tetragonal MgZnSe2 (P-4m2), Bi_Mg center, alloy with ordered site occupancies by DD-RSH-CAM → r_min(Bi–Se), charge state q = 0 2.77 angstrom, displacement of Bi from the lattice site in charge state 0 0.69 angstrom, r_min(Bi–Se), charge state q = -1 2.76 angstrom, displacement of Bi from the lattice site in charge state -1 0.84 angstrom